Simulation summary

Crystal & Space group & Case & Method & Theoretical specific capacity for magnesium insertion [mAh/g] \\
\hline
TiSe$_{2}$ (titanium diselenide) & R-3c & element: Mg & r²SCAN+rVV10 & 18 \\